Simulation summary

When P incorporated on the C sublattice (PC) in Sc4C3 (#220) (Δμ at the growth limit of lowest defect ΔH_f) is calculated with r2SCAN with HSE06 band edges (remark: further charges may be stable), the formation energy at the VBM for charge state +1 is 0.99 eV and the formation energy at the VBM for charge state 0 is 2.00 eV.
When the (0 0 1) face of KAgSe (#129) (terminated by K over Se, from the bulk band edges) is calculated with DFT-HSE06, the electron affinity χ is 1.25 eV.
We ran DFT-r2SCAN on the (1 0 1) face of Zr2Ga (#140) (terminated by Zr over Ga) and found that its WF is 3.59 eV.
We ran DFT-r2SCAN on the (0 0 1) face of AlTa2O6 (#136) (terminated by TaO2 over AlO2, from the bulk band edges) and found that its VBM depth below vacuum is 5.11 eV.
We ran DFT-r2SCAN on the (2 1 0) face of pyrite-type GeN2 (terminated by half a plane of N over half a plane of Ge, half a plane of N and N) and found that its WF is 4.95 eV.
We ran r2SCAN+rVV10 on the (1 1 1) face of Y2GaTe (#63) (terminated by YGa over Y) and found that its shift of the outer Y atoms toward the vacuum, relative to the slab midplane is -0.19 Å and its shift of the outer Ga atoms toward the vacuum, relative to the slab midplane is -0.16 Å.
When the (0 0 1) face of Ba6Si2O (#14) (terminated by 2 Ba over Ba, from the bulk band edges) is calculated with DFT-HSE06, the VBM depth below vacuum is 2.40 eV.
We ran DFT-r2SCAN on the (1 0 3) face of SrPd2Si2 (#139) (terminated by Pd over Si) and found that its WF is 3.48 eV.
We ran DFT-HSE06 on a pair made of Hf incorporated on the Y sublattice and Si incorporated on the Y sublattice (HfY–SiY) in cubic Y2O3 (#206) and found that its triple donor level (3+/2+) above E_v is 0.52 eV, its triple donor level (3+/2+) below E_c is 5.14 eV, its transition level (2+/0) above E_v is 4.33 eV, its transition level (2+/0) below E_c is 1.32 eV, its acceptor level (0/-) above E_v is 5.06 eV and its acceptor level (0/-) below E_c is 0.60 eV.
We ran DFT-r2SCAN on a disordered solid solution of Cu2CdSiSe3S (#31) and found that its average copper–selenium nearest-neighbour (NN) separation is 2.42 Å, its average copper–sulfur nearest-neighbour (NN) separation is 2.29 Å, its average cadmium–selenium nearest-neighbour (NN) separation is 2.66 Å, its average cadmium–sulfur nearest-neighbour (NN) separation is 2.58 Å, its average silicon–selenium nearest-neighbour (NN) separation is 2.30 Å and its average silicon–sulfur nearest-neighbour (NN) separation is 2.16 Å.
When the (10-11) surface of 2H-AgGaO2 (P63/mmc) (ending in half a plane of Ga over O, from the bulk band edges) is calculated with DFT-r2SCAN, the electron affinity χ is 4.02 eV.
We ran DFT-HSE06 on a pair made of Cl incorporated on the C sublattice and a vacant Si site (ClC–VSi) in 4H-SiC (remark: shallow levels aren't counted) and found that its highest stable q is 2 e and its lower limit of the stable charge-state range is -1 e.
We ran r2SCAN+rVV10 with HSE06 band edges on Ce incorporated on the vanadium sublattice (Ce_V) in V2O5 (#62) (4c (0.07, 0.25, 0.11)) and found that its zero-phonon line for hole capture in charge state -1 is 1.84 eV, its lattice relaxation energy for hole capture by the -1 charge state is 0.87 eV, its average vibrational quantum for hole capture by a center of charge -1 is 45 meV, its classical barrier ΔE_b for non-radiative hole capture in the -1 charge state is 0.27 eV, its photoluminescence peak energy for radiative recombination of a valence-band hole with the defect in charge state -1 is 0.98 eV and its PL FWHM (300 K, hole capture, initial charge -1) is 0.56 eV.
When the (1 0 0) face of DyMoO4Cl (#12) (terminated by O over Cl and Mo, from the bulk band edges) is calculated with DFT-r2SCAN (remark: 4f levels left out), the electron affinity χ is 6.13 eV.
When Sn incorporated on the Bi sublattice (SnBi) in BiPS4 (#73) (crystallographic site 8e at (0, 0.25, 0.11), synthesis conditions most favoring the defect) is calculated with r2SCAN+rVV10 with HSE06 band edges, the formation energy at the VBM for charge state +1 is -0.40 eV, the formation energy at the VBM for charge state 0 is 0.83 eV and the formation energy at the VBM for charge state -1 is 1.73 eV.
We ran DFT-r2SCAN on the (1 0 0) face of BaCoOS (#63) (terminated by BaCoOS over BaCoOS) and found that its specific surface energy is 0.76 J/m^2.